{"compound": "Ir(cyclo[C(CH2CH2)CHCHCHCH])(chd)* on Ir(100)", "system": "chd: 1,3-cyclohexadiene", "method": "rev-vdW-DF2", "remark": "an adsorbate's ring lies on the surface, and has nearly left its metal; some starts fell apart, so it may be short-lived", "minimum Ir(ads)-Ir(surf) bond distance [Å]": 2.48, "shortest C-Ir distance (adsorbate C, surface Ir) [Å]": 2.13, "maximum Ir–C bond distance in the adsorbate [Å]": 2.12, "length of the longest C-C bond within the adsorbed species [Å]": 1.54}